First-principles data

Calculations on Ba2InAlTe5 [Cmc21] with r2SCAN+rVV10 yield a conduction-band effective mass along c of 0.57 mₑ, a m<sub>e</sub>* along a of 0.64 mₑ and an electron effective mass along b of 2.6 mₑ.
With r²SCAN, we obtain for monoclinic HgYRbO<sub>3</sub> [#11] a m<sub>e</sub>* at 6° from a of 0.66 mₑ, an electron effective mass along b of 0.95 mₑ and an electron m* at 6° relative to the a–b plane normal of 2.5 mₑ.